First-principles data

Compound; Symmetry; Case; Functional; Lowest zone-center optical phonon frequency (negative if imaginary) [1/cm]
barium strontium copper oxide (BaSrCu3O5); No. 38; -; PBEsol; 41.12
CuAu-type CuInS2; -; ε_biax = +3% in the (110) plane; HSE06; 68.54
InAl2NAs2; No. 8; -; r²SCAN; 72.74
iron cobalt palladium nitride (FeCo2PdN); No. 123; sheared by +3.38% between the [110] and [001] axes; MACE-MPA-0 (machine-learned potential); 83.15
NaInP2Se3S3; No. 1; cell parameters taken from NaAlP2Se3S3; r2SCAN+D3(BJ); 44.10
AuAsCO; No. 11; -; rVV10; 34.41
TiRh3; Pm-3m; +1.5% uniaxial strain along [001]; PET-OMAD-S (machine-learned potential); 162.8
TiPSe; No. 71; -; PET-OMat-S (machine-learned potential); 129.7